Calculated properties

DFT-HSE06 predicts that Mg2S7Zn5 (R3m, No. 160) has a theoretical lowest direct band-gap energy E_dir of 3.443 eV and a hole effective mass (harmonic mean over directions) of 0.599 m₀.